First-principles data

Formula  System  Theory  Remark  C_Q (e²qQ/h) of ¹¹⁵In [MHz]
In-Zn-O in the amorphous phase (In:Zn at. ratio 2:1)  In atom (bonded to 6 O at 2.10 to 2.62 Å), defect-free quenched configuration #1  r2SCAN with semicore states  such values missed their lab check, which had only other elements; a learned potential made the glass; the sign means little, as η is near 1  210